First-principles data

compound & space group & theory & near-Fermi-level density of states (DOS, window half-width ≈ 0.2 eV) [states/eV per atom] & average Fermi velocity [10⁵ m/s] \\
\hline
Ni1 Ru2 Ti1 & P4/mmm & DFT-LDA & 0.933 & 4.127 \\